Computed values

Task: estimate the hybrid DFT (HSE06) result for a (100) slab of tetragonal scandium titanium arsenide (Sc4TiAs5) [I4/m] (slab thickness = 8.4 Å) (remark: doubtful: it includes the strain energy of another functional's geometry).
Answer: surface energy 1.04 J/m²

Task: estimate the MACE-MPA-0 (machine-learned potential) result for a neutral K interstitial in KAgRuCl6 [P312] (27-atom cell, from the pure elements).
Answer: formation energy -3.06 eV

Task: estimate the DFT (LDA) result for BaNb2O6 [C2/m].
Answer: mean electron effective mass 1.03 electron masses

Q: What does hybrid DFT (HSE06) give for monoclinic BiSbGa2O6 [Cm]?
A: The volume is 13.2 Å³ per atom.

Task: estimate the DFT-PBEsol result for Ge substituting for Pb (site 1 of 2) in Pb3SnSe4 [Pmn21] (1 in 12).
Answer: substitution energy 0.74 eV

Task: estimate the r²SCAN+SOC result for the (110) surface of TaWSi4 [P4/mmm] (9.1 Å film).
Answer: surface energy 2.38 J/m²

Q: What does hybrid DFT (HSE06) give for the Ba_Ca defect in tetragonal Ca-Hf-Pd compound CaHfPd6 [P4/mmm] (1 out of 4)?
A: The substitution energy is 0.74 eV.

Q: What does r²SCAN+D3(BJ)-ATM give for the N_Te defect (12-fold site) in keithconnite (Pd20Te7) (1 out of 7)?
A: The density of states within about 0.4 eV of the Fermi level is 0.505 states/eV per atom.

Q: What does GAM give for Sb substituting for P (next to 4 Cu and 3 Zr) in Zr2Cu2P3 [P-1] (1 in 12) (remark: doubtful: it includes the strain energy of another functional's geometry)?
A: The substitution energy is 1.88 eV.

Q: What does r²SCAN+SOC give for the H_i^× defect in cubic lanthanum germanide (La4Ge3) [I-43d] (supercell of 28 atoms, under lanthanum-rich conditions) (remark: doubtful: it includes the strain energy of another functional's geometry)?
A: The formation energy is -0.18 eV.

Q: What does DFT (r2SCAN) give for a (010) slab of orthorhombic Nb-Cr compound Nb5Cr [Cmmm] (slab thickness = 13.4 Å)?
A: The calculated band gap is 0.00 eV.

In experiments on TaN (phase not stated), the work function is 4.3 eV (film, approximate, gate metal).
Task: estimate the r²SCAN+rVV10 result for the (11-20) surface of theta-TaN [P-6m2] (5.9 Å film).
Answer: work function 4.62 eV

Task: estimate the DFT (r2SCAN) result for the Pt_Pd defect in trigonal Ni3PdGeSi [P3m1] (1 out of 6).
Answer: lattice constant a 3.954 Å, lattice constant c 5.322 Å, mean distance from the doped site to its 14 nearest neighbours 2.694 Å and change in volume per atom 0.027 %

Q: What does DFT-PBEsol give for CrIrGa2 [Fm-3m]?
A: The lattice constant a is 6.027 Å.

Q: What does SG4 give for the Pd_Sn^× defect in tetragonal Pd-Ag-Sn compound Pd2AgSn [P4/mmm] (32 atoms per supercell, pure elements as reference) (remark: doubtful: it includes the strain energy of another functional's geometry)?
A: The formation energy is 0.70 eV.

Task: estimate the HSEsol result for AgCu2 [P3112].
Answer: calculated band gap 0.00 eV

Task: estimate the optB88-vdW result for the (001) surface of FeSi2 [P4/mmm] (10.2 Å film).
Answer: density of states within about 0.2 eV of the Fermi level 0.492 states/eV per atom

Q: What does hybrid DFT (HSE06) give for the (10-10) surface of FeIrGa [P-62m] (16.4 Å film)?
A: The work function is 4.79 eV.

Q: What does r²SCAN-L give for monoclinic yttrium sulfide (Y5S6) [C2/m]?
A: The density of states within about 0.4 eV of the Fermi level is 0.366 states/eV per atom.

Task: estimate the DFT (r2SCAN) result for the Vac_Al^× defect in cubic Fe-Ga-Al compound Fe2GaAl [Fm-3m] (32 atoms per supercell, pure elements as reference) (remark: doubtful).
Answer: formation energy 0.09 eV

Q: What does hybrid DFT (HSE06) give for the Hf_i^× defect in monoclinic hafnium nitride (Hf6N5) [C2/m] (supercell of 33 atoms, under nitrogen-rich conditions) (remark: doubtful: it includes the strain energy of another functional's geometry)?
A: The formation energy is 14.79 eV.

Task: estimate the DFT (r2SCAN) result for monoclinic HfCs2Cl4Br2 [C2/m].
Answer: volume 33.1 Å³ per atom

Q: What does hybrid DFT (HSE06) give for the Vac_Cd^× defect (site 4 of 4) in monoclinic Zn4Cd4S7Te [Pm] (32-atom supercell) (remark: doubtful)?
A: The net spin moment of the cell is 0.500 μB and the largest spin moment on one atom is 0.153 μB.

Task: estimate the PET-OMat-S (machine-learned potential) result for the (100) surface of In3GaP4 [I-42m] (11.5 Å film).
Answer: surface energy 0.85 J/m²